Computed values

With HSE06 hybrid DFT, we obtain for the O-site N dopant in low-density a-InGaZnO4 (5.24 g/cc) (at an O site originally bonded to Ga at 1.81 Å, Ga at 1.86 Å, Zn at 2.00 Å) (remark: a learned potential made the glass; not checked against measurements, and a related check on crystals missed; a single hole may be bound too weakly; one site in one model; includes a lasting rearrangement of the glass) an effective U of the defect of 1.38 eV.